With rev-vdW-DF2, we obtain for As substituting for Si (site 5 of 5) in Ge5Si5C2 in P1 (1 in 10) a D(E) averaged from about 0.4 eV below to about 0.4 eV above EF of 0.191 states/eV per atom.
Calculations on the point defect Hg_Cd (site 4 of 7) in Cd7S6Se in P1 (on 1 of 14 sublattice sites) with PBEsol yield a ΔE_sub of 0.90 eV.
With TASK, we obtain for a (010) slab of Zn2HfO4 in Pbam (9.6 Å slab) an electron affinity χ of 1.49 eV.
With PET-OMat-S (machine-learned potential), we obtain for Nb4VMo3Cr16 in P-43m a formation energy of 0.04 eV/atom.
With r2SCAN, we obtain for ZrTa2SiC4 in P3m1 a D(E) averaged from about 0.2 eV below to about 0.2 eV above EF of 0.567 states/eV per atom.
Calculations on Ga4Se3S in Cm with rev-vdW-DF2 yield an average volume per atom of 24.1 Å^3/atom.
With HSE06, we obtain for a (101) slab of Ti5In4Al in P4/mmm (5.8 Å slab) (remark: doubtful: it includes the strain energy of another functional's geometry) a surface formation energy of 1.77 J/m².
With r2SCAN+SOC, we obtain for MnReIr8 in P4/m a net magnetization of 0.34 Bohr magnetons per atom.
With HSE06, we obtain for a (100) slab of Pt2Au in I4/mmm (7.0 Å slab) a calculated electronic band gap of 0.00 eV.
With HSE06, we obtain for Ga2GeO5 in Pnnm a lattice parameter a of 8.133 angstrom, a b lattice parameter of 8.296 angstrom and a cell length c of 5.844 angstrom.
With DD-RSH-CAM, we obtain for LaGe2TaO8 in I-4 a calculated largest Eg near the Fermi energy of 6.060 eV and a calculated energy of the lowest unoccupied state relative to the highest occupied state of 6.060 eV.
With r2SCAN, we obtain for Ba2OsHO6 in Cm (remark: not the ground state) a lattice parameter a of 8.006 angstrom, a b lattice parameter of 9.054 angstrom and a cell length c of 5.479 angstrom.
Calculations on a (010) slab of MgZrNi2 in Amm2 (6.7 Å slab) with LDA yield a calculated electronic band gap of 0.00 eV.
Calculations on TiAl in I41/amd with r2SCAN yield a D(E) averaged from about 0.4 eV below to about 0.4 eV above EF of 0.642 states/eV per atom.
With r2SCAN, we obtain for a (001) slab of IrAg2Zn8 in Immm (11.4 Å slab) an electron work function of 4.09 eV.
With PET-OMat-S (machine-learned potential), we obtain for Y3NiGa3Si2 in P-62m a lowest zone-center optical phonon frequency (negative if imaginary) of 112.6 cm-1.
With PBEsol, we obtain for Ga5AlN2As4 in Cm an average volume per atom of 18.3 Å^3/atom.
With r2SCAN+SOC, we obtain for the (010) surface of Ba3Pd2Cu2 in C2/m (10.9 Å film) (remark: doubtful: it includes the strain energy of another functional's geometry) a surface formation energy of 0.71 J/m².
With HSE06, we obtain for the point defect Si_Sb (site 1 of 4) in Al7P2AsSb4 in R3m (on 1 of 16 sublattice sites) a calculated energy of the lowest unoccupied state relative to the highest occupied state of 0.000 eV.
With PBEsol, we obtain for the point defect Ge_Al (site 2 of 3) in CoAl5 in P-3m1 (on 1 of 20 sublattice sites) a ΔE_sub of 0.28 eV.
Calculations on W2S3Te in C2/m with rVV10 (remark: without LO-TO splitting) yield an ω_max(Γ) of 397 cm-1.
With PET-OMat-S+D3(BJ) (machine-learned potential), we obtain for Ta substituting for Zr in ZrPdSi in Pnma (1 in 8) a ΔE_sub of 1.12 eV.
With HSE06, we obtain for the point defect Hg_Ga (3-fold site) in Ga2AlN2P in P6_3mc (dopant: Hg, 6.25%) a D(E) averaged from about 0.4 eV below to about 0.4 eV above EF of 0.047 states/eV per atom.
With r2SCAN, we obtain for a (100) slab of In3Sn in I4/mmm (9.4 Å slab) (remark: doubtful) a D(E) averaged from about 0.2 eV below to about 0.2 eV above EF of 0.542 states/eV per atom.